InAs (indium arsenide), Sn_{As}, charge +1, 2 unpaired electrons, no free-carrier scattering | HSE06 (partly with r2SCAN force constants) + T-matrix and Boltzmann transport (remark: the same calculation in r2SCAN missed its lab check on dopants that give free carriers; the defect's scattering is probably a little low; leaves out scattering by the defect's spin or reorientation; rough, as its electronic state depends on the k-points) | critical defect concentration for a 10% drop in κL at 300 K 3.8e+18 cm⁻³ | critical defect concentration for a 50% drop in κL at 300 K 7.9e+19 cm⁻³
wurtzite BeO, C_{Be}, charge -2, C relaxed off the site, like an interstitial beside a vacancy, no free-carrier scattering, 1e20 defects/cm³, averaged over directions | r2SCAN + T-matrix and Boltzmann transport (remark: this method missed its lab check on dopants that give free carriers) | κL (300 K, defect mass perturbation only) 343 W/(m·K)
a-GaZnO (Ga:Zn = 2:1), O vacancy holding one H (charge 0; as H on metal; the missing O was bonded to 2 Ga and 1 Zn; nearest metals Ga at 1.8 Å, Ga at 2.0 Å, Zn at 2.4 Å, Ga at 3.6 Å and Ga at 3.6 Å) | LAK on r2SCAN geometries (remark: not checked against measurements; a learned potential made the glass; it may ionize in a larger cell; this form is never the stable one in HSE06) | RMS field spread σB of the whole In, Ga and H EPR hyperfine pattern about its center of gravity 171.8 mT | residual In, Ga and H hyperfine-induced ESR width without the dominant nucleus (SD of the full spectrum about its centre) 29.2 mT | spin participation number divided by the number of atoms in the cell (N ≈ 170) 0.025
PtAl2 [Fm-3m], fluorite-type structure, under a constant hydrostatic tension of 2 GPa, in tension along [100], other stresses relaxed, stress and strain counted from the hydrostatic state | DFT (PBEsol) (remark: past the first instability in r2SCAN) | true tensile stress at 25% strain 20.1 GPa | true tensile stress at 27.5% strain 22.3 GPa | true tensile stress at 30% strain 24.5 GPa | true tensile stress at 32.5% strain 26.8 GPa | true tensile stress at 35% strain 28.9 GPa | true tensile stress at 37.5% strain 30.8 GPa
SiO2 on Si(001), O atom (bonded to 2 Si at 1.64 to 1.65 Å with an angle of 153°; 3.9 Å from the defect's centre; 0.3 Å into the Si from the interface) at a Si dangling bond (backed by three Si, a model of the Pb1 centre) with added S (charge 0; spin moment 1 μB; 0.3 Å into the Si from the interface) in a stack | hybrid DFT (HSE06) (remark: one small model of the interface) | IAO partial charge on O in the ground state -0.90 e
trigonal Te [P3121], interstitial Co, with the pure elements as reservoirs | r2SCAN+rVV10 with HSE06 band edges (remark: an unsure finite-size correction; a lower state may be missing; not checked against measurements) | formation energy (EF = Eg/2) 0.80 eV | favored charge state for the Fermi level at the gap center 1 e
alpha-Al2O3 [No. 167], S_{O}, charge +4, S relaxed off the site, like an interstitial beside a vacancy, no free-carrier scattering, 1e20 defects/cm³ | r2SCAN + T-matrix and Boltzmann transport (remark: this method missed its lab check on dopants that give free carriers; the defect's scattering is probably a little low) | mean defect-induced phonon scattering rate at 2 THz 4.2 ns⁻¹ | mean defect-induced phonon scattering rate at 3 THz 27 ns⁻¹ | mean defect-induced phonon scattering rate at 4 THz 180 ns⁻¹ | mean defect-induced phonon scattering rate at 6 THz 330 ns⁻¹ | mean defect-induced phonon scattering rate at 8 THz 310 ns⁻¹ | mean defect-induced phonon scattering rate at 12 THz 290 ns⁻¹
Si [P63/mmc], O on Si's site at the I3 (T2) stacking fault on (0001), charge 0 | PBEsol on rescaled r2SCAN geometries (VASP) (remark: not checked against measurements) | segregation energy at the site closest to the fault plane (negative = bound) 0.036 eV | segregation energy at the lowest-energy site near the fault (negative = bound) 0.021 eV
Al3Hf [I4/mmm], free-standing 0.47 nm diameter [100] nanowire, D022 structure, 4 atoms per repeat, as Al3Hf, 300 K, current along the wire | PBEsol on rescaled r2SCAN geometries (remark: not checked against measurements; functionals differ widely on its moments) | ballistic conductance at -0.2 eV relative to the Fermi level 3.75 G₀ | ballistic conductance at -0.1 eV relative to the Fermi level 3.65 G₀ | ballistic conductance at +0.1 eV relative to the Fermi level 2.68 G₀ | ballistic conductance at +0.2 eV relative to the Fermi level 1.64 G₀
SnSiSSe in SnS-type monolayer form, Si and Se up, Sn and S down, relaxed from a polar start | PBEsol with spin-orbit coupling (remark: not checked against measurements; another form is lower than the polar one) | minus the ionization energy referenced to the upper vacuum level, with the VBM 0.80 of the way from Γ toward X -4.559 eV | vacuum-aligned CBM at fractional position 0.81 along Γ→Y (top-side vacuum reference) -4.040 eV
amorphous indium gallium zinc oxide with an atomic ratio of In:Ga:Zn = 10:1:1, O atom (bonded to 3 In and 1 Ga; 2.85 Å from the defect) at interstitial H (charge -1; as a hydroxyl; nearest metals In at 2.5 Å, In at 2.7 Å, In at 2.8 Å, Ga at 2.8 Å and Ga at 2.9 Å) | DFT (r2SCAN) (remark: such values missed their lab check; a learned potential made the glass; it may ionize in a larger cell; metals trap two of the electrons, and in HSE06 such forms are almost never as stable as charge +1) | ¹⁷O quadrupole coupling constant (C_Q) 4.82 MHz | ηQ 0.25
a-InGaO (In:Ga = 1:1), O atom (bonded to 2 In and 2 Ga at 1.85 to 2.49 Å), defect-free, quenched sample 7 | HSE06 on r2SCAN geometries (remark: such values missed their lab check; a learned potential made the glass) | ¹⁷O quadrupole coupling constant (C_Q) 3.69 MHz